First-principles data

According to harmonic transition-state theory on rev-vdW-DF2, the reaction IrO(hfac)* → Ir(hfac)* + O* on Ir(211) (hfac: hexafluoroacetylacetonate) (remark: this method missed its lab check on barriers) has a log10 of the forward rate constant in s⁻¹ (200 °C) of 4.8, a log10 of the forward rate constant in s⁻¹ (300 °C) of 6.0, a log10 of the forward rate constant in s⁻¹ (400 °C) of 6.8 and a log10 of the backward rate constant in s⁻¹ (300 °C, per site at unit coverages) of 1.2.
According to harmonic transition-state theory on rev-vdW-DF2, the reaction Al(CH2CHCH2)(C2H5)* → Al(C2H5)* + CH2CHCH2* on Al/Rh-terminated RhAl(110) (remark: this method missed its lab check on barriers; a bond is so stretched that an adsorbate may be little more than its pieces) has a log10 of the forward rate constant in s⁻¹ (200 °C) of 10.7, a log10 of the forward rate constant in s⁻¹ (300 °C) of 11.0 and a log10 of the forward rate constant in s⁻¹ (400 °C) of 11.3.